Calculated properties

optB88-vdW on rev-vdW-DF2 geometries run on bare Co(0001), ordered monolayer of the thiol C4H10S (R-SH → RS* + ½ H2, R = butyl), 3.81 molecules per nm², 1 per cell (remark: not checked against measurements) finished: reaction energy per molecule relative to the uncoated surface and gas-phase molecules (negative = favorable) = -2.02 eV
rev-vdW-DF2 run on bare Cu(111) substrate, ordered monolayer of the thiol C12H23F3S (R-SH → RS* + ½ H2, R = 12,12,12-trifluorododecyl), molecular coverage 4.55 nm⁻², 1 per periodic cell (remark: not checked against measurements; without the metal adatoms that real thiolates bind) finished: reaction energy per molecule relative to the uncoated surface and gas-phase molecules (negative = favorable) = -2.10 eV, monolayer formation energy per unit area from the uncoated surface and the gas (negative if favourable) = -9.6 eV/nm²